[r2SCAN meta-GGA] ThTiGe3 (P63/mmc): density = 8.35 g/cm3, decomposition energy (negative if stable) = -16 meV per atom, cohesion energy = 5.14 eV per atom, N(EF) = 0.53 per eV per atom
[r2SCAN+rVV10] AlTbGe2O7 (P21/c): density = 5.77 g/cm3, decomposition energy (negative if stable) = 21 meV per atom
[r2SCAN+U] MnZnF6 (R-3), neutral Mn-site vacancy, manganese-rich environment: defect formation enthalpy ΔHf = 15.6 eV
[r2SCAN meta-GGA] V2SiC (P63/mmc), (10-12) surface: surface energy = 2.5 J/m²
[band alignment in G0W0 (on r2SCAN's bands)] ordered Mg0.75Zn0.25Te (P-43m), (110) slab: electron affinity χ of the lowest-energy surface from G_0W_0 = 3.50 eV
[r2SCAN+rVV10] InSbSe (R-3m), (0001) slab (remark: perhaps lowered by a distortion): surface energy = 0.2 J/m²
[r2SCAN meta-GGA] ScSi2 (Cmcm): density = 3.32 g/cm3, decomposition energy (negative if stable) = 73 meV per atom, cohesion energy = 4.96 eV per atom, N(EF) = 0.35 per eV per atom
[r2SCAN meta-GGA] HgCa2N (P63/mmc), (10-10) slab: surface energy = 0.6 J/m²
[HSE06 hybrid DFT] BeZn3S4 (I-42m): calculated E_gap = 4.1 eV
[r2SCAN+rVV10] AgCuCdSnSe4 (I-4), (213) surface: surface energy = 0.6 J/m²
[derived from a search for surface states (r2SCAN+rVV10)] InSiS3 (P-31m): surface band gap as a percentage of the bulk gap at the semi-local level = 100 %
[r2SCAN+U+rVV10] CuGeO3 (P21/c), (110) slab: surface energy = 1.2 J/m²
[r2SCAN meta-GGA] SrNiF4 (Cmc21): density = 4.61 g/cm3, decomposition energy (negative if stable) = 12 meV per atom, cohesion energy = 4.90 eV per atom
[r2SCAN meta-GGA] Fe3Zr2Si (P63/mmc), (10-12) slab, slab: large: r2SCAN Ead(COOH) = -2.60 eV, r2SCAN Ead(HCOO) = -4.09 eV, r²SCAN relative adsorption energy ΔΔE_ads(COOH − HCOO) = 1.484 eV
[r2SCAN meta-GGA] La5Ir19P12 (P-62m): formation energy per atom = -0.8 eV per atom
[r2SCAN+rVV10] Ga2Ta3N (P4132), (310) slab: electron work function = 4.2 eV
[r2SCAN meta-GGA] FeNi2O4 (Fd-3m), (311) slab: surface energy = 1.5 J/m²
[DFT (PBEsol)] Hf2CAs (P63/mmc), (10-10) slab: electron work function = 4.3 eV
[r2SCAN+rVV10] PbTe2 (I4/mcm): G = 18 GPa, elastic modulus = 47 GPa
[r2SCAN meta-GGA] Cd16ReSi15N32 (P1): G = 85 GPa, elastic modulus = 221 GPa
[r2SCAN+rVV10] In2CaTe4 (I-4): magnetic moment = 0.0 μB/atom
[HSE06 hybrid DFT] In5As3Se3 (Pmm2): formation energy per atom = -0.5 eV per atom
[r2SCAN+rVV10] Nb14S5 (Pnma), (001) surface: surface energy = 2.1 J/m²
[r2SCAN meta-GGA] Rh3NiSr2 (R-3m), (01-12) slab (remark: on (01−12), O next to Sr, H to Rh and Sr): activation barrier Ea for H2O(ads) dissociation calculated with the r2SCAN functional = 0.06 eV, transition-state energy ETS for dissociative adsorption of H2O (r²SCAN) = -0.885 eV